First-principles data

Crystal	Space group	Case	Method	Remark	Result
Ni2Si	Pnma	0.2 at.% excess Si	PBEsol + transition-state theory with r2SCAN vibrations	the same calculation in r2SCAN missed its lab check on diffusion in compounds; a lower path may exist	local Arrhenius slope −k_B ∂ln D/∂(1/T) at 300 °C for net-transport, non-tracer D of Si along c 1.35 eV; log10 of the mass-transport (non-tracer) diffusion coefficient of Si along the c axis in cm²/s at 100 °C -24.2; log10 of the mass-transport (non-tracer) diffusion coefficient of Si along the c axis in cm²/s at 300 °C -17.5; log10 of the mass-transport (non-tracer) diffusion coefficient of Si along the c axis in cm²/s at 400 °C -15.8
AlEt3 adsorbed on bare TiN(111), ending in Ti	-	coverage 1.08 per nm², intact	r2SCAN+rVV10	the program warned about an electronic state; the slab's magnetism is unchecked; the slab's magnetism is probably much exaggerated; at best metastable, as a reacted form is lower in r2SCAN+rVV10	energy cost of deforming the surface to its adsorbed geometry 0.16 eV; adsorbate distortion energy 2.77 eV; adsorbate-slab interaction energy, excluding deformation energies -6.09 eV; ΔE_c,nl on adsorption (nonlocal dispersion term) -0.75 eV